Calculated properties

- L12 MnPt3 (space group Pm-3m): AM05 (remark: without LO-TO splitting) highest-frequency Γ mode without LO–TO splitting 213 1/cm
- CsRbAuF₆ (space group No. 8), biaxial ε∥ = +3%, (010) plane: r²SCAN (remark: without LO-TO splitting) highest-frequency Γ mode without LO–TO splitting 575 1/cm
- IrRhCdAl (space group No. 216): HSE06 (remark: without LO-TO splitting) highest-frequency Γ mode without LO–TO splitting 257 1/cm
- FeGe₂ (space group No. 136): HSE06 (remark: without LO-TO splitting) highest-frequency Γ mode without LO–TO splitting 375 1/cm